* loss of one H atom from adsorbed CH2NH to the Ru(10-15) surface, leaving CHNH* and H*: harmonic transition-state theory on r2SCAN+rVV10//rev-vdW-DF2 (remark: the same calculation in rev-vdW-DF2 missed its lab check on barriers) log10 of the forward rate constant in s⁻¹ at 200 °C 10.6, log10 of the forward rate constant in s⁻¹ at 300 °C 10.9, log10 of the forward rate constant in s⁻¹ at 400 °C 11.1, log10(k_rev/s⁻¹) at 300 °C, per site at unit coverages 5.0, reactive sticking coefficient at 300 °C (log10) 0.0
* the reaction CH3OH* → CH3O* + H* on Mo(110) precovered with 7.1 F per nm², 1.12 nm² cell: harmonic transition-state theory on optB88-vdW//rev-vdW-DF2 (remark: the same calculation in rev-vdW-DF2 missed its lab check on clean surfaces' barriers; the barrier may be too high, as the path starts above the reactants' lowest state; the layer rearranges into a higher form than its reference, and a lower one may exist) log10 of the forward rate constant in s⁻¹ at 200 °C 8.4, log10 of the forward rate constant in s⁻¹ at 300 °C 9.3, log10 of the forward rate constant in s⁻¹ at 400 °C 10.0, log10(k_rev/s⁻¹) at 300 °C, per site at unit coverages -1.2